First-principles data

Within PBEsol, a Mo atom occupying a Ta lattice site (Mo$_\text{Ta}$) in TaNbW$_6$ [#123] (1-in-4 replacement) is found to have a mean density of states in a window of roughly ±0.4 eV centred on E$_F$ of 0.404 states/eV per atom. Neutral antisite Sc on the Sn sublattice (Sc$_\text{Sn}$) (site 1 of 3) in ScRu$_3$Sn$_2$ [#164] (supercell of 36 atoms) was studied in r2SCAN, where its mean density of states in a window of roughly ±0.4 eV centred on E$_F$ equals 0.507 states/eV per atom.